* Ti$_2$AuZn in No. 139: r2SCAN magnetic moment 0.00 μ_B/atom
* La$_3$Ge$_5$ in No. 43: r²SCAN+rVV10 magnetic moment 0.00 μ_B/atom
* InSb in No. 164: r²SCAN+rVV10 magnetic moment 0.00 μ_B/atom
* NiF3 in R-3: r2SCAN volumetric mass density 4.52 g cm⁻³, decomposition energy (negative if stable) -109 meV atom⁻¹, atomization energy per atom 3.77 eV/atom
* BeCN2 in Cmc21: r²SCAN+rVV10 volume per atom 10.8 Å³/atom
* Mn3Rh4Sb3 in P-3m1: r²SCAN+rVV10 volume per atom 17.3 Å³/atom
* KNaCaBr$_4$ in No. 74: r²SCAN+rVV10 volumetric mass density 2.86 g cm⁻³, decomposition energy (negative if stable) 74 meV atom⁻¹, atomization energy per atom 3.47 eV/atom
* RuOF$_3$ in No. 9: HSE06 maximum magnetic moment on an individual atom 1.33 μB, magnetic polarization J 0.00 T
* MoReB in No. 46: r2SCAN magnetic moment 0.00 μ_B/atom
* β-TeI: optB86b-vdW volumetric mass density 5.45 g cm⁻³, decomposition energy (negative if stable) 8 meV atom⁻¹; vs experiment: density 5.56 g/cm³ (β, single crystal, X-ray density, X-ray diffraction)
* Co$_2$Cu in No. 164: r2SCAN (remark: the magnetic order is undecided) magnetic moment 0.00 μ_B/atom
* MgMn$_6$Ge$_6$ in No. 191: r2SCAN computed energy band gap 0.00 eV
* La$_5$NiGa$_2$ in No. 69: r2SCAN maximum magnetic moment on an individual atom 0.16 μB, magnetic polarization J 0.05 T, magnitude of the spin polarization at the Fermi level 13 %, energy of the lowest non-ferromagnetic order relative to the ferromagnetic state 7 meV per magnetic atom
* TlCl$_3$ in No. 176: r²SCAN+rVV10 computed E$_g$ (direct) 2.00 eV
* Si2O3I2 in P321: PBE formation energy -1.89 eV/atom
* KMnBr$_4$ in No. 2: r2SCAN volumetric mass density 3.65 g cm⁻³, decomposition energy (negative if stable) 29 meV atom⁻¹, atomization energy per atom 2.86 eV/atom
* Mn$_3$Fe$_3$GeAs$_2$ in No. 189: r2SCAN formation energy -0.19 eV/atom
* Cd$_4$OF$_6$ in No. 137: r2SCAN volumetric mass density 6.31 g cm⁻³, decomposition energy (negative if stable) -4 meV atom⁻¹, atomization energy per atom 3.40 eV/atom
* WICl$_3$ in No. 12: HSEsol volume per atom 28.6 Å³/atom
* YZrSn in Pnma: r2SCAN formation energy -0.64 eV/atom
* Zr7Zn2Te2 in Imm2, no spin: r2SCAN volume per atom 22.1 Å³/atom
* UPS in No. 107: r2SCAN formation energy -1.50 eV/atom
* LiBaVO$_4$ in No. 173: PBE volumetric mass density 3.88 g cm⁻³, decomposition energy (negative if stable) 21 meV atom⁻¹, atomization energy per atom 5.74 eV/atom
* Li$_4$Ca$_2$MgSi$_2$N$_6$ in No. 12: r2SCAN volume per atom 10.7 Å³/atom
* CsMgSb in No. 129: r2SCAN magnetic moment 0.00 μ_B/atom
* CsLiS in No. 198: r2SCAN magnetic moment 0.00 μ_B/atom
* CoB in No. 62, pH: 7.4: RPBE potential at which OH adsorbs -0.08 V, electrosorption valency of OH -1.1
* CsCo$_2$Te$_2$ in No. 65: r2SCAN formation energy -0.39 eV/atom
* YBO$_3$ in No. 19: r2SCAN magnetic moment 0.00 μ_B/atom
* LiAuI2 in P3221: r²SCAN with spin-orbit coupling VB-edge spin splitting Δ$_v$ from r2SCAN 3 meV, spin splitting at the bottom of the conduction band with the r2SCAN meta-GGA 3 meV, CBM Rashba splitting parameter calculated with r²SCAN 0.12 eV Å, single-axis share of the spin texture at the conduction band minimum in r²SCAN 42 %, r2SCAN overall share of conduction-band-edge spins along a single axis 42 %
* PdSnS in P213: PBE formation energy -0.48 eV/atom
* KAlSiS$_4$ in No. 82: HSEsol formation energy -1.10 eV/atom